Computed values

Ca₂IrO₆Rh (space group C2/m, #12)
functional: r²SCAN
intraband plasma frequency: 1.28 eV
v_F,rms: 1.68 ×10⁵ m/s
product of electrical resistivity ρ and carrier mean free path λ: 57.3 ×10⁻¹⁶ Ω m²
minimum plasma frequency: 0.34 eV
plasma frequency along the direction where it is highest: 1.90 eV
ρ_0λ along the best axis: 25.6 ×10⁻¹⁶ Ω m²

Li₂S₂SeU (space group C2/m, #12)
functional: r²SCAN
intraband plasma frequency: 0.35 eV
v_F,rms: 1.15 ×10⁵ m/s
product of electrical resistivity ρ and carrier mean free path λ: 520 ×10⁻¹⁶ Ω m²
minimum plasma frequency: 0.16 eV
plasma frequency along the direction where it is highest: 0.53 eV
ρ_0λ along the best axis: 250 ×10⁻¹⁶ Ω m²

HfIn₃Zr₁₂ (space group P4/mmm, #123)
functional: r²SCAN
intraband plasma frequency: 2.75 eV
v_F,rms: 2.61 ×10⁵ m/s
product of electrical resistivity ρ and carrier mean free path λ: 18.1 ×10⁻¹⁶ Ω m²
minimum plasma frequency: 2.39 eV
plasma frequency along the direction where it is highest: 2.91 eV
ρ_0λ along the best axis: 15.9 ×10⁻¹⁶ Ω m²

Ba2Pd12Bi7 (space group P-3)
functional: r²SCAN
intraband plasma frequency: 2.67 eV
v_F,rms: 3.48 ×10⁵ m/s
product of electrical resistivity ρ and carrier mean free path λ: 25.8 ×10⁻¹⁶ Ω m²
minimum plasma frequency: 2.40 eV
plasma frequency along the direction where it is highest: 3.14 eV
ρ_0λ along the best axis: 19.8 ×10⁻¹⁶ Ω m²

Ge₂MnRuSr (space group I-4m2, #119)
functional: r²SCAN
intraband plasma frequency: 3.52 eV
v_F,rms: 4.80 ×10⁵ m/s
product of electrical resistivity ρ and carrier mean free path λ: 19.7 ×10⁻¹⁶ Ω m²
minimum plasma frequency: 3.09 eV
plasma frequency along the direction where it is highest: 3.72 eV
ρ_0λ along the best axis: 16.8 ×10⁻¹⁶ Ω m²

Ni₃ZnZr₃ (space group Cmcm, #63)
functional: r²SCAN
intraband plasma frequency: 3.09 eV
v_F,rms: 2.56 ×10⁵ m/s
product of electrical resistivity ρ and carrier mean free path λ: 14.6 ×10⁻¹⁶ Ω m²
minimum plasma frequency: 2.11 eV
plasma frequency along the direction where it is highest: 4.38 eV
ρ_0λ along the best axis: 8.09 ×10⁻¹⁶ Ω m²

Ca₂GeNi₄Si (space group P-3m1, #164)
functional: r²SCAN
intraband plasma frequency: 5.40 eV
v_F,rms: 5.95 ×10⁵ m/s
product of electrical resistivity ρ and carrier mean free path λ: 10.5 ×10⁻¹⁶ Ω m²
minimum plasma frequency: 2.57 eV
plasma frequency along the direction where it is highest: 6.36 eV
ρ_0λ along the best axis: 7.73 ×10⁻¹⁶ Ω m²

Mg₂RhZn₆ (space group P-3m1, #164)
functional: r²SCAN
intraband plasma frequency: 5.60 eV
v_F,rms: 7.89 ×10⁵ m/s
product of electrical resistivity ρ and carrier mean free path λ: 13.4 ×10⁻¹⁶ Ω m²
minimum plasma frequency: 5.23 eV
plasma frequency along the direction where it is highest: 6.27 eV
ρ_0λ along the best axis: 11.0 ×10⁻¹⁶ Ω m²